compound & system & functional & remark & result \\
\hline
clean Cu(111) surface & reaction [C2H3O2]* + HfCl4 → Cl* + [C2H3O2]HfCl3* at a full inhibitor layer of acetic acid (bound by AcOH → C2H3O2* + ½ H2; 6.7 per nm²), less one molecule per cell,, 1.48 nm² surface unit cell, gas-phase pressure of 10 Pa & transition-state theory on r²SCAN+rVV10 & not checked against measurements; a higher saddle may lie on the way; from a constrained structure, not a true saddle; with estimated vibrations & Arrhenius activation energy of the reaction from the adsorbed state (250 °C) 0.59 eV; log10 of the prefactor of the reaction from the adsorbed state in s⁻¹ (250 °C) 13.1; log10 of the rate constant of the reaction from the adsorbed state in s⁻¹ (250 °C) 7.5; log10 of the reverse rate constant in s⁻¹ (250 °C) 11.1; log10 of the forward rate per site in s⁻¹, ignoring the reverse reaction (250 °C) 4.1 \\
a-SiO₂ with an OH site density of 4.1 sites/nm² & reaction Ru(tmm)(CO)3 → Ru(tmm)(CO)2* + CO (Ru(tmm)(CO)3 = tricarbonyl(trimethylenemethane)ruthenium) at a full inhibitor layer of tris(dimethylamino)(methyl)silane (bound by SiMe(NMe2)3 + H* → SiC5H15N2* + C2H7N; 1.4 per nm²), 1.45 nm² surface unit cell, gas-phase pressure of 10 Pa & transition-state theory on r²SCAN+rVV10 & not checked against measurements; one patch of a glass that a learned potential made; the slab has a lower form; with estimated vibrations & Arrhenius activation energy of the reaction from the adsorbed state (250 °C) 1.85 eV; log10 of the prefactor of the reaction from the adsorbed state in s⁻¹ (250 °C) 11.9; log10 of the rate constant of the reaction from the adsorbed state in s⁻¹ (250 °C) -5.9; log10 of the reverse rate constant in s⁻¹ (250 °C) 11.7; log10 of the reaction probability per collision (250 °C) -18.4 \\
clean Ru(0001) surface & reaction SiH(NMe2)3 → Si(NMe2)3* + H* (SiH(NMe2)3 = tris(dimethylamino)silane) at a full inhibitor layer of aniline (bound by aniline → C6H6N* + ½ H2; 1.9 per nm²), 1.57 nm² surface unit cell, gas-phase pressure of 10 Pa & transition-state theory on optB88-vdW//r²SCAN+rVV10 & not checked against measurements; from a constrained structure, not a true saddle; with estimated vibrations & Arrhenius activation energy of the reaction from the adsorbed state (250 °C) 0.44 eV; log10 of the rate constant of the reaction from the adsorbed state in s⁻¹ (250 °C) 6.2; log10 of the reverse rate constant in s⁻¹ (250 °C) 9.4; log10 of the reaction probability per collision (250 °C) -3.1 \\
amorphous Si3N4 with 4.3 NH2 and 4.3 NH per nm² & reaction MeSH → SMe* + H* (by S-H scission, opening one of the surface's Si-N bonds; MeSH = methanethiol), 1.16 nm² cell, gas at 10 Pa & transition-state theory on r²SCAN+rVV10 & this method missed its lab check on sticking probabilities; its edge-sharing tetrahedra may be unusually reactive; one patch of a glass that a learned potential made; the slab has a lower form; with estimated vibrations & Arrhenius activation energy of the reaction from the adsorbed state (250 °C) 0.65 eV; log10 of the prefactor of the reaction from the adsorbed state in s⁻¹ (250 °C) 13.1; log10 of the rate constant of the reaction from the adsorbed state in s⁻¹ (250 °C) 6.9; log10 of the reverse rate constant in s⁻¹ (250 °C) 7.8; log10 of the forward rate per site in s⁻¹, ignoring the reverse reaction (250 °C) 0.3 \\
clean W(110) surface & reaction HfCp(NMe2)3 → C11H22HfN3* + H* (by C-H scission; HfCp(NMe2)3 = (cyclopentadienyl)tris(dimethylamido)hafnium) at a full inhibitor layer of benzaldehyde (bound by benzaldehyde → C7H5O* + ½ H2; 2.0 per nm²), 1.48 nm² surface unit cell, gas-phase pressure of 10 Pa & transition-state theory on r²SCAN+rVV10 & not checked against measurements; an unconfirmed saddle; with estimated vibrations & Arrhenius activation energy of the reaction from the adsorbed state (250 °C) 0.72 eV; log10 of the prefactor of the reaction from the adsorbed state in s⁻¹ (250 °C) 8.2; log10 of the rate constant of the reaction from the adsorbed state in s⁻¹ (250 °C) 1.3; log10 of the reaction probability per collision (250 °C) -9.3 \\
a-HfO₂ with an OH site density of 6.7 sites/nm² & reaction O-H* + Ru(EtCp)2 → O-Ru(EtCp)* + EtCpH (Ru(EtCp)2 = bis(ethylcyclopentadienyl)ruthenium) at a full inhibitor layer of 3-hexyne (bound by hexyne + H* → C6H11*; 2.5 per nm²), less one molecule per cell,, 1.19 nm² surface unit cell, gas-phase pressure of 10 Pa & transition-state theory on ωB97M-V//r²SCAN+rVV10 & not checked against measurements; crowded by its periodic images; from a constrained structure, not a true saddle; one patch of a glass that a learned potential made; with estimated vibrations & Arrhenius activation energy of the reaction from the adsorbed state (250 °C) 2.54 eV; log10 of the rate constant of the reaction from the adsorbed state in s⁻¹ (250 °C) -12.0 \\
a-Al₂O₃ with an OH site density of 7.2 sites/nm² & reaction O-H* + Hf(NMe2)4 → O-Hf(NMe2)3* + HNMe2 (Hf(NMe2)4 = tetrakis(dimethylamido)hafnium) at a full inhibitor layer of acetic acid (bound by AcOH + OH* → C2H3O2* + H2O; 5.4 per nm²), 1.11 nm² surface unit cell, gas-phase pressure of 10 Pa & transition-state theory on rev-vdW-DF2//r²SCAN+rVV10 & not checked against measurements; one patch of a glass that a learned potential made; the reference layer relaxed to a lower form; the slab has a lower form; with estimated vibrations & Arrhenius activation energy of the reaction from the adsorbed state (250 °C) 2.11 eV; log10 of the rate constant of the reaction from the adsorbed state in s⁻¹ (250 °C) -7.2; log10 of the reaction probability per collision (250 °C) -22.8 \\
amorphous Ta2O5 with 4.7 OH per nm² & reaction O-H* + MoO2Cl2 → O-MoO2Cl* + HCl at a full inhibitor layer of butylphosphonic acid (bound by BuPO3H2 + OH* → PC4H10O3* + H2O; 4.7 per nm²), less one molecule per cell,, 1.27 nm² cell, gas at 10 Pa & transition-state theory on rev-vdW-DF2//r²SCAN+rVV10 & not checked against measurements; one patch of a glass that a learned potential made; the reference layer relaxed to a lower form; the slab has a lower form; with estimated vibrations & Arrhenius activation energy of the reaction from the adsorbed state (400 °C) 1.95 eV; log10 of the rate constant of the reaction from the adsorbed state in s⁻¹ (400 °C) -1.4; log10 of the reverse rate constant in s⁻¹ (400 °C) 7.6; log10 of the reaction probability per collision (400 °C) -11.9 \\
clean Mo(110) surface & reaction Ru(EtCp)2 → C14H17Ru* + H* (by C-H scission; Ru(EtCp)2 = bis(ethylcyclopentadienyl)ruthenium) at a full inhibitor layer of pyridine (bound by pyridine → C5H4N* + ½ H2; 4.6 per nm²), less one molecule per cell,, 1.54 nm² surface unit cell, gas-phase pressure of 10 Pa & transition-state theory on r²SCAN+rVV10 & not checked against measurements; the inhibitors move aside, over an unknown barrier; with estimated vibrations & Arrhenius activation energy of the reaction from the adsorbed state (250 °C) 0.81 eV; log10 of the prefactor of the reaction from the adsorbed state in s⁻¹ (250 °C) 12.9; log10 of the rate constant of the reaction from the adsorbed state in s⁻¹ (250 °C) 5.1; log10 of the reverse rate constant in s⁻¹ (250 °C) 2.3; log10 of the reaction probability per collision (250 °C) -6.0 \\
bare (100) face of TiN & reaction Zr(NMe2)4 → C8H23N4Zr* + H* (by C-H scission, on the surface's metal atoms; Zr(NMe2)4 = tetrakis(dimethylamido)zirconium) at a full inhibitor layer of butanethiol (bound by BuSH → C4H9S* + ½ H2; 5.6 per nm²), 1.78 nm² surface unit cell, gas-phase pressure of 10 Pa & transition-state theory on optB88-vdW//r²SCAN+rVV10 & not checked against measurements; from a constrained structure, not a true saddle; the inhibitors move aside, over an unknown barrier; the reference layer relaxed to a lower form; with estimated vibrations & Arrhenius activation energy of the reaction from the adsorbed state (250 °C) 4.90 eV; log10 of the rate constant of the reaction from the adsorbed state in s⁻¹ (250 °C) -39.8; log10 of the reaction probability per collision (250 °C) -52.7 \\